{"compound": "a-Si3N4 (NH2 areal density = 4.3 nm⁻², NH areal density = 4.3 nm⁻²)", "system": "etch step (*N)Si(OH)3 + H2O(g) → *NH + Si(OH)4(g) (H2O breaking the last Si-N back bond; once the site has reacted with 2 H2O), at the Si atom initially coordinated to three O at 1.62, 1.64 and 1.64 Å and one N at 1.75 Å, breaking the 1.75 Å bond, 1.16 nm² supercell", "method": "HSE06-D3(BJ)//r²SCAN+rVV10 with a CCSD(T) cluster correction", "remark": "r2SCAN+rVV10 missed its lab check on barriers; its edge-sharing tetrahedra may be unusually reactive; one patch of a glass that a learned potential made; one site of one small amorphous model; the surface is metastable, as it has a lower form", "activation barrier (from the adsorbed state) [eV]": 1.89}
{"compound": "dimerized Ge(100)-(2×1), θ(H) = 1 ML, one H on every dimer atom", "system": "reaction Ge-H* + AlCl3 → Ge-Cl* + AlHCl2 (ligand's swap with surface hydrogen), 1.28 nm² slab cell", "method": "ωB97M-V//r²SCAN+rVV10", "remark": "not checked against measurements", "activation barrier (from the adsorbed state) [eV]": 0.96, "transition-state energy (relative to the separated reactants) [eV]": 0.05, "reverse barrier (from the adsorbed products) [eV]": 0.48, "overall barrier (largest rise from any state to a later one, desorption included) [eV]": 1.63}
{"compound": "dehydroxylated α-quartz SiO2(0001) with siloxane bridges", "system": "etch step (*O)SiF3 + HF(g) → *OH + SiF4(g) (HF breaking the last Si-O back bond; once the site has reacted with 3 HF), periodic slab with a lateral area of 1.44 nm²", "method": "HSE06-D3(BJ)//r²SCAN+rVV10 with a CCSD(T) cluster correction", "remark": "r2SCAN+rVV10 missed its lab check on barriers", "activation barrier (from the adsorbed state) [eV]": 1.16, "transition-state energy (relative to the separated reactants) [eV]": 0.95, "reverse barrier (from the adsorbed products) [eV]": 1.38, "overall barrier (largest rise from any state to a later one, desorption included) [eV]": 1.16}
{"compound": "hydroxylated α-Al2O3(0001), with 15.3 bridging OH per nm²", "system": "reaction O-H* + O-Ta(NMe2)4* → (O)2Ta(NMe2)3* + HNMe2 (later ligand exchange; following O-H* + Ta(NMe2)5 → O-Ta(NMe2)4* + HNMe2; the grafted Ta is bonded to one O of the surface), periodic cell with a 1.37 nm² cross section", "method": "RPBE//r²SCAN+rVV10", "remark": "r2SCAN+rVV10 missed its lab check on barriers; a lower path may exist", "activation barrier [eV]": 0.97, "reverse barrier (from the adsorbed products) [eV]": 1.75}
{"compound": "GaAs(100)-(2×2), ending in As dimers with one H each", "system": "etch step *Ga + *AsH + HF(g) + H2O(g) → *Ga-F + *AsH-H + H2O(g) (HF splitting its H-F bond over Ga and AsH, with H2O as the proton's relay), 1.28 nm² cell", "method": "HSE06-D3(BJ)//r²SCAN+rVV10", "remark": "not checked against measurements", "activation barrier (from the adsorbed state) [eV]": 1.21, "transition-state energy (relative to the separated reactants) [eV]": 0.33, "reverse barrier (from the adsorbed products) [eV]": 0.48}
{"compound": "amorphous La2Si2O7 network", "system": "reaction La-O + H2S → La-SH + H-O of one molecule with one La-O bond, at the bond site of the lowest-energy saddle point identified", "method": "r²SCAN on r²SCAN+rVV10 geometries", "remark": "barely checked against measurements; a learned potential made the glass; probably about 0.2 eV too low, to judge by coupled cluster on molecules; the search is unsure in glasses with a metal; the molecule may have easier ways to react; the attacked bond doesn't fully break", "activation barrier (from the molecule's lowest state beside the bond) [eV]": 0.18}
{"compound": "otherwise H-covered Si(001)-2×1", "system": "reaction CH3* + H* → CH4(g) (recombinative desorption) at facing atoms of two dimer rows (Si-CH3 and Ge-H), 2.36 nm² cell", "method": "r²SCAN+rVV10", "remark": "this method missed its lab check on barriers", "activation barrier [eV]": 2.67, "reverse barrier (from the adsorbed products) [eV]": 0.96}
{"compound": "bare InP(110)", "system": "etch step SF6(g) → 2 F (each on 1 In) + SF4 (near the surface, with no covalent bond to it) (SF6 breaking its S-F bond), 1.47 nm² cell", "method": "rev-vdW-DF2//r²SCAN+rVV10", "remark": "not checked against measurements; a spin crossing wasn't calculated", "activation barrier (from the adsorbed state) [eV]": 0.59, "transition-state energy (relative to the separated reactants) [eV]": 0.37, "overall barrier (largest rise from any state to a later one) [eV]": 0.59}